Calculated properties

Ba3GdRu2O9 (P63/mmc) was studied in r2SCAN, where its ρ_calc equals 6.83 g cm⁻³, its energy above the lowest-energy combination of other phases equals -2 meV atom⁻¹ and its crystal binding energy relative to isolated atoms equals 5.71 eV per atom. V₄Mo₃Al (R3m, No. 160) was studied in r2SCAN, where its ρ_calc equals 7.50 g cm⁻³, its energy above the lowest-energy combination of other phases equals 73 meV atom⁻¹, its crystal binding energy relative to isolated atoms equals 5.03 eV per atom and its N(EF) equals 0.79 per eV per atom. Gd3BiO3 (C2/m) was studied in r2SCAN, where its ρ_calc equals 8.81 g cm⁻³, its energy above the lowest-energy combination of other phases equals 8 meV atom⁻¹ and its crystal binding energy relative to isolated atoms equals 6.23 eV per atom. Within r2SCAN, ZrPtPb (F4̄3m, No. 216) is found to have a ρ_calc of 12.14 g cm⁻³, an energy above the lowest-energy combination of other phases of -80 meV atom⁻¹ and a crystal binding energy relative to isolated atoms of 5.61 eV per atom. Within r2SCAN, magnesium aluminate spinel is found to have a ρ_calc of 3.58 g cm⁻³, an energy above the lowest-energy combination of other phases of -41 meV atom⁻¹ and a crystal binding energy relative to isolated atoms of 6.15 eV per atom. Measurements on it find a density of 3.58 g/cm³ (spinel) and a cohesive energy of 6.101 eV per atom. CdGaAlTe₄ (I4̄, No. 82) was studied in r2SCAN, where its ρ_calc equals 5.19 g cm⁻³, its energy above the lowest-energy combination of other phases equals 0 meV atom⁻¹ and its crystal binding energy relative to isolated atoms equals 2.90 eV per atom. CuZnCr4Se8 (F-43m) was studied in r2SCAN, where its ρ_calc equals 5.62 g cm⁻³, its energy above the lowest-energy combination of other phases equals 5 meV atom⁻¹, its crystal binding energy relative to isolated atoms equals 3.61 eV per atom and its N(EF) equals 0.36 per eV per atom. Li2Sc(HPO4)(PO4) (P21) was studied in r2SCAN, where its ρ_calc equals 2.80 g cm⁻³, its energy above the lowest-energy combination of other phases equals -2 meV atom⁻¹ and its crystal binding energy relative to isolated atoms equals 5.44 eV per atom. Within r2SCAN+rVV10, scandium oxyhydroxide (ScO(OH)) (Pmn2₁, No. 31) is found to have a ρ_calc of 3.45 g cm⁻³, an energy above the lowest-energy combination of other phases of 8 meV atom⁻¹ and a crystal binding energy relative to isolated atoms of 5.92 eV per atom. As measured, ScO(OH) (orthorhombic, Cmcm) has a density of 3020 kg/m³, or 3.02 g/cm³. Within r2SCAN, La₆TaO₁₂ (R3̄, No. 148) is found to have a ρ_calc of 6.56 g cm⁻³, an energy above the lowest-energy combination of other phases of 50 meV atom⁻¹, a crystal binding energy relative to isolated atoms of 6.98 eV per atom and a N(EF) of 0.52 per eV per atom. Within r2SCAN+U, FeAl2O4 (Imma) is found to have a ρ_calc of 4.29 g cm⁻³ and an energy above the lowest-energy combination of other phases of 73 meV atom⁻¹. When FeAl2O4 (hercynite, Fd-3m) is measured, the density is 4.258 g/cm³ (298 K, X-ray cell volume). Within r2SCAN, MgIn₂SnN₄ (I4̄2m, No. 121) is found to have a ρ_calc of 6.03 g cm⁻³, an energy above the lowest-energy combination of other phases of 19 meV atom⁻¹ and a crystal binding energy relative to isolated atoms of 3.89 eV per atom. α-RbN3 (I4/mcm) was studied in r2SCAN+rVV10, where its ρ_calc equals 2.94 g cm⁻³, its energy above the lowest-energy combination of other phases equals -45 meV atom⁻¹ and its crystal binding energy relative to isolated atoms equals 4.04 eV per atom. In experiments on it, the density is 2.79 g/cm³. CaIn₃ (Pm3̄m, No. 221) (NM calculation) was studied in r2SCAN, where its ρ_calc equals 6.22 g cm⁻³, its crystal binding energy relative to isolated atoms equals 2.74 eV per atom and its N(EF) equals 0.405 per eV per atom. Al₂VO₅ (C2/c, No. 15) was studied in r2SCAN+U, where its ρ_calc equals 4.18 g cm⁻³ and its energy above the lowest-energy combination of other phases equals 35 meV atom⁻¹. PaSb2 (P4/nmm) was studied in rev-vdW-DF2, where its ρ_calc equals 9.69 g cm⁻³, its energy above the lowest-energy combination of other phases equals -102 meV atom⁻¹ and its N(EF) equals 0.92 per eV per atom. Within r2SCAN, AgMgGaSe3 (Cm) is found to have a ρ_calc of 4.78 g cm⁻³, an energy above the lowest-energy combination of other phases of 29 meV atom⁻¹ and a crystal binding energy relative to isolated atoms of 3.32 eV per atom. Within r2SCAN, magnesium iron hydride (Mg₂FeH₆) (Fm3̄m, No. 225) is found to have a ρ_calc of 2.85 g cm⁻³, an energy above the lowest-energy combination of other phases of -132 meV atom⁻¹ and a crystal binding energy relative to isolated atoms of 2.78 eV per atom. When Mg2FeH6 (Fm-3m) is measured, the density is 2.72 g/cm³. Y₁₃Co₂ (P1̄, No. 2) was studied in r2SCAN, where its ρ_calc equals 4.61 g cm⁻³, its energy above the lowest-energy combination of other phases equals 58 meV atom⁻¹, its crystal binding energy relative to isolated atoms equals 4.17 eV per atom and its N(EF) equals 1.04 per eV per atom. Within r2SCAN, Zr₅Sn₃Si (P6₃/mcm, No. 193) is found to have a ρ_calc of 7.28 g cm⁻³, an energy above the lowest-energy combination of other phases of -49 meV atom⁻¹, a crystal binding energy relative to isolated atoms of 5.52 eV per atom and a N(EF) of 0.52 per eV per atom. Y₂Ir₆B (Fm3̄m, No. 225) was studied in r2SCAN, where its ρ_calc equals 16.15 g cm⁻³, its energy above the lowest-energy combination of other phases equals -9 meV atom⁻¹, its crystal binding energy relative to isolated atoms equals 7.06 eV per atom and its N(EF) equals 0.40 per eV per atom. Ba₂ZnSi₂O₇ (C2/c, No. 15) was studied in r2SCAN, where its ρ_calc equals 4.72 g cm⁻³, its energy above the lowest-energy combination of other phases equals -18 meV atom⁻¹ and its crystal binding energy relative to isolated atoms equals 5.87 eV per atom. When Ba2ZnSi2O7 (C2/c) is measured, the density is 4.75 g/cm³ (Eu-doped). MgNi₂O₃ (P3̄m1, No. 164) was studied in r2SCAN, where its ρ_calc equals 5.76 g cm⁻³, its energy above the lowest-energy combination of other phases equals 20 meV atom⁻¹ and its crystal binding energy relative to isolated atoms equals 5.02 eV per atom. Within r2SCAN, AlPSe₂S₂ (P222, No. 16) is found to have a ρ_calc of 2.62 g cm⁻³, an energy above the lowest-energy combination of other phases of 23 meV atom⁻¹ and a crystal binding energy relative to isolated atoms of 3.56 eV per atom.